DFT results

Compound; Symmetry; System; Theory; Remark; Result
ThCo2Ge2; P4/nmm; spins alternating (110) planes; LDA; doubtful; largest spin moment on one atom 0.029 μB
LiTlIn2C2; P-6m2; -; PET-MAD-S 1.6 (machine-learned potential); -; elastic constant C44 10.44 GPa
Pd3V2Sb4; P63/mmc; -; PBE; -; volume 19.7 Å³/atom
SnGe2Se3; P3m1; -; PBEsol; -; theoretical band gap 0.19 eV
Si3Ge3N8; Cc; +5.4% shear strain between [001] and [010]; PBEsol; -; mean electron effective mass 0.38 m_e
ordered Hf0.5Zr0.5O2; Pc; +1% biaxial strain in the (010) plane; SevenNet-l3i5 (machine-learned potential); -; "energy relative to the unstrained cell 1.869 meV/atom; mean in-plane stress, positive in tension 2.551 GPa"
WMoTa2S8; P3m1; at 2 GPa; LDA; -; density of states within about 0.4 eV of the Fermi level 0.322 states/eV per atom
ZrSn2PtSe8; -; sheet, +1.5% biaxial strain in its plane; PBE0@PBE; -; theoretical band gap 1.60 eV